DFT results

LiCuAl2S4 (space group Cmc21)
functional: r2SCAN
theoretical band gap: 2.64 eV

MgLi2Se2 (space group P42/nmc, #137)
functional: r2SCAN+rVV10
formation energy: -1.38 eV per atom